Simulation summary

| compound | symmetry | case | functional | remark | ΔE_sub [eV] |
|---|---|---|---|---|---|
| TiNb2Mo4 | Cm | Hf substituting for Nb (14-fold site), 1 in 8 | GGA-PBE | doubtful: it includes the strain energy of another functional's geometry | 0.37 |